Simulation summary

r2SCAN gives Si_Sn in VPd9Sn2 (P4/mmm) (1/4 substitution) an energy of substitution of 0.6 eV.